[r²SCAN shifted to the HSE06 gap with spin–orbit coupling] Rb3Ac2BiS6 (space group C2/m): static refractive index n(0) = 2.28, high-frequency dielectric constant = 5.21, refractive index at 589 nm = 2.45, long-wavelength refractive-index anisotropy = 0.134, birefringence (λ = 589 nm) = 0.182, Abbe's number = 8.3